Calculated properties

Q: What does MACE-MPA-0+D3(BJ) (machine-learned potential) give for Hg3S2Se [C2] (remark: without LO-TO splitting)?
A: The highest phonon wavenumber at q = 0 (without LO–TO splitting) is 319 cm^-1.